DFT results

r²SCAN ΔSCF on r²SCAN+rVV10 geometries run on pristine (001) facet of m-HfO₂, surface Hf atom (bonded to 6 O, and to F of the adsorbate; 1.2 Å below the adsorbate-free surface's top heavy atom) beside intact adsorbed hexafluorobutadiene, adsorption density 0.95 nm⁻² (remark: its lab check passed, but had no case like this; the surface is metastable, as it has a lower form; at best metastable, as a reacted form is lower; a bond of the surface opens; less sure for a transition metal in a compound) finished: ΔBE(Hf 4f7/2) vs. the substrate peak = 0.27 eV, initial-state contribution to the substrate-referenced hafnium 4f7/2 binding-energy shift = 0.10 eV, Hf 4f7/2 core-level shift from the substrate line (final-state part only) = 0.17 eV